Computed values

formula  symmetry  system  theory  remark  axial part (A∥ − A_iso)/2 of the niobium-93 hyperfine tensor [MHz]
monoclinic ZrO2  -  Nb–vacancy defect pair (Nb_Zr–V_O), charge 0, spin 1/2, on the O site with 4 Zr at a mean 2.21 Å, about C1 symmetry, nucleus: Nb with 6 O at 2.04 to 2.26 Å, part of the defect and with the most spin  r2SCAN on HSE06 geometries  transition-metal guests' couplings missed their lab check; the orbital term is left out, and may be large; in a test radical the isotropic part was over 25% off the all-electron value  -74.9
monoclinic HfO2  P21/c  Nb on Hf's site next to Zr on Hf's site, charge 0, spin 1/2, about C1 symmetry, nucleus: Nb with 7 O at 2.00 to 2.26 Å, part of the defect and with the most spin  r2SCAN on HSE06 geometries  transition-metal guests' couplings missed their lab check; the orbital term is left out, and may be large; in a test radical the isotropic part was over 25% off the all-electron value  95.7